[r2SCAN+rVV10] a free-standing (011) film of 8 cation layers cut from monoclinic (P21/c) ZrO2, at +1.5% biaxial strain, bare (remark: not checked against measurements): average metal–oxygen bond distance for surface O bonded to 2 cations = 1.98 angstrom, avg. Bader charge of surface O (CN = 2) = -1.21 e, average metal–oxygen bond distance for surface O bonded to 3 cations = 2.14 angstrom, avg. Bader charge of surface O (CN = 3) = -1.33 e
[transition-state theory on optB88-vdW//r2SCAN+rVV10] amorphous Si3N4 surface with 4.3 NH2 nm⁻² and 4.3 NH nm⁻², MoO2Cl2 adsorbed on a full inhibitor layer of butylamine (bound by BuNH2 → C4H11N*; 1.7 per nm²), at a gas pressure of 10 Pa, in a 1.16 nm² simulation cell (remark: not checked against measurements; one patch of a glass that a learned potential made; the slab has a lower form; with estimated vibrations): log10(equilibrium coverage) of the molecularly adsorbed species at 400 °C, as a fraction of sites and with reactions neglected = -0.1
[r2SCAN] non-crystalline In–Ga–Zn oxide with [In]:[Ga]:[Zn] = 4:1:1, O atom (bonded to 3 In; 1.64 Å from the defect) at interstitial H (charge +1; as a hydroxyl; nearest metals Zn at 2.4 Å, In at 2.5 Å, In at 2.6 Å, In at 2.7 Å and In at 2.7 Å) (remark: not checked against measurements; a learned potential made the glass; without the cell's charged background, about 0.2 eV higher per unit of positive charge; with the core hole its sign may differ): O 1s XPS binding energy shift (initial-state approximation) referenced to the mean of all O sites in the defect-free film = -0.51 eV, ΔEB(O 1s, initial state) with respect to the same site in the defect-free cell = 0.28 eV
[HSE06-D3(BJ)//r2SCAN+rVV10 with a CCSD(T) cluster correction] α-cristobalite SiO2(101) with 4.9 single silanols per nm², reaction O-SiH(NMe2)2* + NH2 → O-SiH(NMe2)(NMeCH2)* + NH3 (hydrogen abstraction by a radical; following O-H* + SiH(NMe2)3 → O-SiH(NMe2)2* + HNMe2; the grafted Si is bonded to one O of the surface), 1.63 nm² cell (remark: not checked against measurements; no other adsorption site was searched): initial-state adsorption energy ΔE_ads (negative if energetically favourable) = -0.22 eV
[r2SCAN+rVV10] MoOCl4 adsorbed on bare C54-TiSi2(001), coverage 0.64 per nm², intact (remark: partly dissociated, with a bond stretched by over 18%; the thin slab distorts; the surface is metastable, as it has a lower form; at best metastable, as a reacted form is lower in r2SCAN+rVV10): shortest adsorbate–surface Mo–Ti distance = 3.15 angstrom, shortest adsorbate–surface Cl–Ti distance = 2.35 angstrom, shortest adsorbate–surface Mo–Si distance = 2.50 angstrom, shortest adsorbate–surface O–Ti distance = 1.77 angstrom, maximum change in Mo–Cl bond length upon adsorption = 0.382 angstrom, maximum change in Mo–O bond length upon adsorption = 0.318 angstrom
[LDA] a bilayer of α-In2Se3 (fourfold side down) on α-In2Se3 (fourfold side up) in AcBbA BcCaB stacking, sites lettered from the bottom, anions in capitals, doped by two symmetric gates, carriers at 300 K, atoms held fixed, steps are vacuum above minus below, each extrapolated to the plane midway between the outermost atoms (remark: the same calculation in r2SCAN+rVV10 missed its lab check): step in electrostatic potential with 3×10¹³ excess electrons per cm² = -23.5 mV
[optB88-vdW//rev-vdW-DF2] CHCHCHCC* → CHCHCC* + CH* on Cu(111) (remark: not checked against measurements): reaction energy for separately adsorbed reactants and products = 1.42 eV
[HSE06] wurtzite AlN alloyed with Cr at 8.33% of the cation sites, fully relaxed, single Al44Cr4N48 SQS (remark: this method missed its lab check): computed band gap Eg (counting any defect levels) = 2.23 eV
[r2SCAN + one-dimensional multiphonon theory with HSE06 coupling] alpha-alumina, cobalt in an interstitial position (Co_i), total magnetic moment 2 μB for q = +1 and 1 μB for q = 0 (remark: one charge is never the lowest (negative U); from an extrapolated curve; other routes probably dominate; such values missed their lab check badly, and real capture can be far faster): σn(T = 300 K) for direct multiphonon capture of an electron at a defect of charge +1 = 3.9e-24 cm²
[optB88-vdW//rev-vdW-DF2] reaction Ir(EtCp)(chd)* → Ir(cyclo[C(CHCH3)CHCHCHCH])(chd)* + H* on Ir(111) precovered with 5.0 O per nm², 1.61 nm² cell, chd: 1,3-cyclohexadiene (remark: the same calculation in rev-vdW-DF2 missed its lab check on clean surfaces' barriers; an adsorbed state may be short-lived): forward activation barrier from the adsorbed reactant = 0.79 eV
[transition-state theory on rev-vdW-DF2//r2SCAN+rVV10] a-HfO2 slab with 6.7 surface OH per nm², reaction O-H* + HfCl4 → O-HfCl3* + HCl at a full inhibitor layer of 3-hexyne (bound by hexyne + H* → C6H11*; 2.5 per nm²), at a gas pressure of 10 Pa, in a 1.19 nm² simulation cell (remark: not checked against measurements; includes a rearrangement of the surface; one patch of a glass that a learned potential made; with estimated vibrations): activation energy for reaction out of the adsorbed state from the Arrhenius equation at 250 °C = 0.99 eV, lg(k/s⁻¹) for the reaction starting from the adsorbed state, 250 °C = 3.6, log10 of the backward rate constant (s⁻¹) at 250 °C = 10.4, decadic logarithm of the reaction probability per incident molecule at 250 °C = -4.0
[rev-vdW-DF2] RuO(acac)* → RuO* + acac* on Ru(10-15), acac: acetylacetonate: Ru-O bond length in the transition state (breaking bond) = 3.60 angstrom, ν‡ (magnitude of the imaginary frequency, fixed slab) = 73 1/cm, net charge on the adsorbate at the saddle point (Bader partitioning) = -1.17 e, change in forward activation energy on including zero-point energy = -0.05 eV